Calculated properties

Compound, System, Method, Remark, Segregation energy from the same sort of site in bulk CoSi2 (negative if bound) (most stable site) [eV]
Cl substituting for Co at the Σ9 (221)[1-10] symmetric tilt grain boundary in fluorite CoSi2, solute coverage 0.79 atoms/nm², DFT-PBEsol, not checked against measurements, -0.22